Simulation summary

At the B3LYP level, iodine substituting for bromine in LiH2OBr (Cmcm) (1 in every 8 substituted) shows a computed largest spacing between adjacent energy levels near the Fermi level of 5.714 eV and a computed electronic gap between occupied and empty levels of 5.714 eV.
According to PBEsol, cobalt substituting for nickel (next to 1 Ag, 3 Cu, 6 Ni and 4 Sn) in Ni4AgCuSn2 (R-3m) (+1.6% (0001) biaxial strain ({111} of the parent cubic lattice), 25% Co-doped) has a DOS within ~0.4 eV of EF of 0.743 states/eV per atom, an electron spin polarization in an energy window around EF of -21.25 %, a total spin moment per cell of 0.919 μB and a largest local spin magnetic moment μ_spin of 0.755 μB.